First-principles data

compound; symmetry; case; method; remark; result
Co3Ga4Mn; P4/mmm; -; PBEsol; -; lowest zone-centre optic mode frequency (negative when imaginary) 91.79 1/cm
AsLaPRu2; I4mm; -; PBEsol; -; lowest zone-centre optic mode frequency (negative when imaginary) 100.3 1/cm
Al2CoMnPd2Ti2; P-4m2; -; PET-OMat-S (machine-learned potential); -; lowest zone-centre optic mode frequency (negative when imaginary) 112.6 1/cm
ordered Ge0.875Si0.125; P-4m2; -; Tersoff (force field); -; lowest zone-centre optic mode frequency (negative when imaginary) 100.3 1/cm
C15 Cr2Zr; -; -; r²SCAN; -; lowest zone-centre optic mode frequency (negative when imaginary) 186.4 1/cm
MgOSc3; Cmcm; -; SevenNet-0 (machine-learned potential); doubtful: it relaxed to a cell whose proportions differ from the given one's by over 8%; lowest zone-centre optic mode frequency (negative when imaginary) 68.86 1/cm
InAl3BP5; R3m; -; PET-MAD-S 1.6 (machine-learned potential); -; lowest zone-centre optic mode frequency (negative when imaginary) 52.48 1/cm
Ca2InPt2; Immm; -; PBEsol; -; lowest zone-centre optic mode frequency (negative when imaginary) 70.14 1/cm
AuCu3; P4/nmm; -; PET-MAD-S 1.6 (machine-learned potential); -; lowest zone-centre optic mode frequency (negative when imaginary) 52.41 1/cm
ordered Cs2.5K0.5Sb; P-6m2; -; SevenNet-0 (machine-learned potential); -; lowest zone-centre optic mode frequency (negative when imaginary) 18.98 1/cm
AgAu2FrK2Sb2; C2/m; -; PBEsol; -; "lowest zone-centre optic mode frequency (negative when imaginary) 34.73 1/cm; photon energy at which the absorption coefficient reaches 10 μm⁻¹ 1.472 eV; reflectance at 589 nm 43.17 %; real refractive index (589 nm) 3.750; k at 589 nm 1.957; real refractive index (193 nm) 1.198"
Hf2N4Ta3; P-3m1; -; PET-OMat-S (machine-learned potential); -; lowest zone-centre optic mode frequency (negative when imaginary) 39.86 1/cm
HITeZr; R3m; -; rVV10; -; lowest zone-centre optic mode frequency (negative when imaginary) 86.84 1/cm
Ba2OPb2Sb2; I4/mmm; -; SevenNet-l3i5 (machine-learned potential); -; lowest zone-centre optic mode frequency (negative when imaginary) -33.13 1/cm
BiLi9Sb2; Immm; under biaxial strain of -0.75% in the (001) plane; PBEsol; -; lowest zone-centre optic mode frequency (negative when imaginary) 45.46 1/cm
MnRuTa4; Pmmn; -; PET-OMat-S (machine-learned potential); -; lowest zone-centre optic mode frequency (negative when imaginary) 59.01 1/cm